Simulation summary

Crystal	Space group	Functional	Absorption of a small sphere in water (400 to 700 nm) [μm²/μm³]	Absorption of a small sphere in water (700 to 1350 nm) [μm²/μm³]
GaZnRh2Sc4	#166	r²SCAN	18	9.5